At the SevenNet-l3i5 (machine-learned potential) level, AgF$_{6}$Pt (No. 148) (starting from the R-3 structure) shows a volume per atom of 15.3 Å³/atom. According to PBEsol, BaMoS$_{4}$ (No. 88) ((001) plane strained biaxially by +2.4%) has an E(ε) − E(0) of 4.021 meV atom⁻¹ and an average in-plane stress (σ$_{xx}$ + σ$_{yy}$)/2 (tensile > 0) of 1.009 GPa. According to PET-MAD-S 1.6 (machine-learned potential), AlInPSb (No. 17) has a lowest zone-center optical phonon frequency (negative if imaginary) of 47.75 1/cm. At the r2SCAN level, AgCu2GaS4 (Pmn21) (-2% uniaxial strain along [001]) shows a unit cell dimension a of 7.658 angstrom, a unit-cell parameter b of 6.455 angstrom, a lattice parameter c of 6.192 angstrom, a D$_{calc}$ of 4.697 g cm⁻³, a mean nearest-neighbour (NN) spacing of 2.284 angstrom and a minimum first-shell distance around Ga of 2.278 angstrom.